Computed values

formula & space group & case & functional & remark & calculated widest gap near the Fermi level [eV] & calculated gap between filled and empty levels [eV] \\
\hline
tetragonal NbVO$_5$ & P4/nmm & neutral interstitial vanadium, simulation box of 28 atoms & PBEsol & doubtful: the moment doesn't fit the electron count, so bands are partly filled on this k-mesh & 1.677 & 0.000 \\